Calculated properties

We ran r2SCAN meta-GGA on neutral V(Al) (site 2 of 3) in Al5Rh6Hf in C2/m (36-site supercell) and found that its density of states within about 0.4 eV of the Fermi energy is 0.277 states/eV per atom.

We ran r2SCAN meta-GGA on Al2W3Zr3C4 in P-3m1 and found that its density of states within about 0.4 eV of the Fermi energy is 0.356 states/eV per atom.

We ran r²SCAN+SOC on Lu(Y) in GaY2Te in R-3m (1 in every 14 substituted) and found that its density of states within about 0.4 eV of the Fermi energy is 0.432 states/eV per atom.

When a neutral Rh vacancy in Nb3Rh in Fm-3m (32-atom cell) is calculated with r2SCAN meta-GGA, the density of states within about 0.4 eV of the Fermi energy is 0.657 states/eV per atom.